First-principles data

ωB97M-V without VV10//ωB97X-D3(BJ) gives gaseous Sn(NMe2)4 (name: tetrakis(dimethylamido)tin (TDMASn)) (remark: not checked against measurements) a mean static electronic polarizability ⟨α⟩ of 25.7 Å3. r²SCAN predicts that a Zn atom (neighbours O at 1.92, 1.96 and 1.98 Å; nearest metal Zn at 2.64 Å; 2.08 Å from the defect) at an O vacancy (charge +1; the missing O was bonded to 4 Zn; nearest metals Zn at 1.7 Å, Zn at 1.9 Å, Zn at 2.1 Å, Zn at 2.5 Å and Zn at 3.4 Å) in amorphous Ga-Zn oxide (Ga:Zn = 1:5) (remark: a learned potential made the glass; this form is never the stable one in HSE06) has an integrated s spin density within the atom's PAW sphere of 0.027 electrons, an atomic p spin population (PAW sphere) of 0.043 electrons and an on-site d spin population (PAW sphere) of 0.011 electrons. transition-state theory on RPBE with r2SCAN+rVV10's prefactor predicts that Al adatom on Al(111), 1.5% biaxial tension (remark: not checked against measurements; only a scale, as the barrier is under 3 kT) has a Γ_hop per path in the easiest direction at 25 °C of 7.6e+11 s⁻¹, a Γ_hop per path in the easiest direction at 100 °C of 1e+12 s⁻¹, a Γ_hop per path in the easiest direction at 250 °C of 1.5e+12 s⁻¹ and a Γ_hop per path in the easiest direction at 400 °C of 1.8e+12 s⁻¹. RPBE on rescaled r2SCAN geometries gives the N_Ni–O_Ni defect pair, with both N and O off-center, in AlNi in Pm-3m (CsCl-type, 108-site supercell, pair separation 2.65 Å, lattice-site separation 4.05 Å, 2 common host neighbors, N coordinated by 4 Al and 1 Ni, O by 4 Al and 1 Ni) (remark: not checked against measurements; may include binding to the vacancies beside the guests; the interaction reaches far, so further shells and periodic images may matter) a binding energy (positive for attraction) of 0.451 eV. LAK on r2SCAN geometries gives an H atom (neighbours In at 1.76 Å (which has 4 O), Zn at 2.10 Å (4 O); nearest O at 2.50 and 2.60 Å) at interstitial H (charge -1; as H on metal; nearest metals In at 1.8 Å, Zn at 2.1 Å, In at 2.8 Å, Ga at 3.1 Å and Zn at 3.3 Å) in melt-quenched amorphous InGaZnO4 (quench rate 270 K/ps) (remark: such values missed their lab check, which had only other elements; a learned potential made the glass; usually not the lowest form at this charge; includes a lasting rearrangement of the glass) a C_Q (e²qQ/h) of ²H of 0.066 MHz and a quadrupole asymmetry parameter η of 0.10. HSE06 on r2SCAN geometries predicts that an O atom (bonded to 1 Ga and 2 Zn; 3.64 Å from the defect) at interstitial H (charge +1; as a hydroxyl; nearest metals Ga at 2.4 Å, In at 2.4 Å, In at 2.7 Å, Zn at 2.8 Å and Zn at 3.0 Å) in amorphous InGaZnO_x (In/Ga/Zn molar ratio 2/1/2) (remark: such values missed their lab check; a learned potential made the glass) has an electric quadrupole coupling constant C_Q of the O-17 nucleus of 5.17 MHz. r2SCAN-D4/SMD//B3LYP-D4 gives F⁻-mediated splitting of GeHF2-SiH3 (SiGe model cluster) at its Ge–Si bond under aqueous conditions (explicit solvation by 3 further H2O, 1 mol dm⁻³ etchant, by an associative mechanism) (remark: this method missed its lab check) a ΔG of the reactant complex vs. separated reactants (25 °C) of 31.8 kJ/mol, a Gibbs free energy of the first intermediate (adduct) relative to the separated reactants at 25 °C of 1.5 kJ/mol, a ΔG_TS2 relative to the free reactants (Ge-O bond forming, T = 25 °C) of 52.9 kJ/mol, a ΔG(separated reactants → adduct Int2) at 25 °C of 47.3 kJ/mol, a ΔG(separated reactants → Ge-Si cleavage TS3) at 25 °C of 136.2 kJ/mol and a Gibbs free energy of intermediate 3 (bond cleaved, new group on the central atom) relative to the separated reactants at 25 °C of 118.8 kJ/mol. RPBE ΔSCF on r2SCAN+rVV10 geometries predicts that a surface O atom (bonded to 3 Ir, and to Ti of the adsorbate; 0.1 Å above the adsorbate-free surface's top heavy atom) beside intact adsorbed Ti(NMe2)4 on (2×2) phase of fcc-site O on Ir(111) at 1/4 ML coverage (at a coverage of 0.98/nm²) (remark: its lab check passed, but had no case like this; partly dissociated, with a bond stretched by over 18%) has an O 1s core-electron binding energy (CEBE) from EF on a scale anchored to one measured line of 530.58 eV. CCSD(T)//ωB97X-D3(BJ) gives dissociative electron attachment to gas-phase Ru(NH2)3 producing Ru(NH2)2⁻ and NH2 (remark: not checked against measurements; a structure keeps a stray imaginary mode) a 0 K thermochemical threshold energy of 2.02 eV. r²SCAN predicts that an In atom (with a share of the trapped electrons; neighbours O at 2.15, 2.16, 2.20, 2.22 and 2.35 Å; nearest metal Ga at 2.96 Å; 1.93 Å from the defect) at an O vacancy (charge 0; the missing O was bonded to 2 In and 1 Ga; nearest metals Ga at 1.6 Å, In at 1.9 Å, In at 2.6 Å, In at 3.5 Å and In at 3.7 Å) in amorphous InGaZnO_x (In/Ga/Zn molar ratio 3/1/1) (remark: a learned potential made the glass; it may ionize in a larger cell) has a change in s-orbital occupation in the atomic sphere relative to the same atom in the defect-free structure of 0.06. rev-vdW-DF2 gives CH3C adspecies on the Si termination of Mo5Si3(110) a Bader net charge Q_ads of -1.05 e, a work function shift on adsorption at 1 adsorbate per 1.01 nm² of -0.19 eV and a largest harmonic frequency of the adsorbed species of 2964 cm-1. LC-ωPBE-D3(BJ)/SMD//B3LYP-D4 gives aqueous Zr–N bond scission via acid hydrolysis with H3O⁺ in a Zr(OH)3-NH2 cluster representing the oxidized surface of zirconium nitride (hydrolysis reaction, 3 additional explicit waters, etchant concentration 1 mol/L) (remark: this method missed its lab check; includes the metal's uptake of water; the metal may hold too few waters) a ΔG of the reactant complex vs. separated reactants (25 °C) of -122.4 kJ/mol, a Gibbs energy of activation Δ‡G from separated reactants (zirconium–nitrogen bond cleavage, T = 25 °C) of -67.9 kJ/mol and a Gibbs free energy change from the separated reactants to the product complex at 25 °C of -110.9 kJ/mol. HSE06 gives Chevrel phase Mo6InS8 (DFT-r2SCAN optimised crystal structure) a Sharvin conductance per unit area through the (0001) plane of 0.214 ×10¹⁵ S/m², a Sharvin conductance per unit area through the (10-10) plane of 0.140 ×10¹⁵ S/m², a Sharvin conductance per unit area through the (11-20) plane of 0.138 ×10¹⁵ S/m² and a Sharvin conductance per unit area through the (10-11) plane of 0.173 ×10¹⁵ S/m². PBEsol at r2SCAN's lattice predicts that C on Si's site next to N on Si's site in diamond cubic Si in Fd-3m (charge 0, C3v symmetry, local vibrational mode: the 2nd highest of 2, 2-fold degenerate) has a harmonic wavenumber for a supercell of 64 lattice sites with single-k-point sampling of 674 cm-1. r2SCAN ΔSCF on r2SCAN+rVV10 geometries gives an O atom (in C9H10O3Ru; bonded to C and Ru) of reacted tricarbonyl(2,3-dimethylbutadiene)ruthenium (split into C8H10O2Ru (on Ru) and CO (on Ru)) on bare Ru(0001) (coverage 0.99 per nm²) (remark: not checked against measurements; other products may be lower) a shift in oxygen 1s binding energy, after addition of the substrate's work function before adsorption, from that of oxygen bonded to carbon in Ru(dmbd)(CO)3 vapour of -3.56 eV, an initial-state part of the O 1s shift (relative to O bonded to C in gaseous Ru(dmbd)(CO)3, after adding the adsorbate-free surface's work function) of -0.38 eV and a final-state (screening) part of the O 1s shift (relative to O bonded to C in gaseous Ru(dmbd)(CO)3, after adding the adsorbate-free surface's work function) of -3.18 eV. r2SCAN + Boltzmann transport with a constant mean free path predicts that orthorhombic CuSe (relaxed using the r2SCAN functional, a the shortest axis and c the longest) (remark: not checked against measurements) has a [ρ(B) − ρ(0)]/ρ(0) (orbital, B ⊥ J, mean of three axes, Bλ = 100 T nm) of 0.87 %, a [ρ(B) − ρ(0)]/ρ(0) (orbital, B ⊥ J, mean of three axes, Bλ = 1000 T nm) of 31 %, an orbital Δρ∥/ρ0 averaged over three axes at Bℓ = 100 T·nm of 0.51 % and an orbital Δρ∥/ρ0 averaged over three axes at Bℓ = 1000 T·nm of 6.6 %.